Computed values

According to optB88-vdW, MgFBr (space group P6₃/mmc, #194) has a theoretical energy gap of 3.54 eV.